## Ni2YSi2 (I4/mmm, No. 139), 8 GPa
DFT-PBE results
N(E) within ~0.2 eV of EF: 0.589 states/eV per atom

## SnZrPb2O6 (Amm2, No. 38), -3% isotropic strain within the (100) plane
DFT (LDA) results
hole conductivity effective mass (directional harmonic mean): 1.564 m0

## Ga3AlAs4 (Pmm2), +2% biaxial strain in the (100) plane
DFT-PBEsol results
lattice parameter along the a axis: 3.968 Å
b: 8.185 Å
lattice parameter c: 5.769 Å
theoretical density: 4.749 g/cc
mean nearest-neighbour distance: 2.466 Å
minimum first-shell distance around Ga: 2.465 Å

## Mg2Ni (Fm-3m)
TPSS results
remark: doubtful: it includes the strain energy of another functional's geometry
relative total energy (P6222 phase taken as zero): 264.3 meV/atom